Computed values

With DFT (PBEsol), we obtain for the Ge_{N} defect (site 1 of 4) in YGa₃N₄ (P3m1) (25% Ge) (remark: doubtful: the k-mesh, or the interpolation on it, may be too coarse) a net spin magnetic moment per cell of 0.086 μB and a highest spin moment of any atom of 0.048 μB.
With DFT (PBE), we obtain for HfZrSi4 (Pmma) an a-axis lattice constant of 3.671 Å, a b-axis length of 3.693 Å, a lattice constant c of 14.70 Å, a calculated density of 6.367 g cm⁻³, a mean distance to the closest neighbouring atom of 2.578 Å and a shortest interatomic distance d_min of 2.411 Å.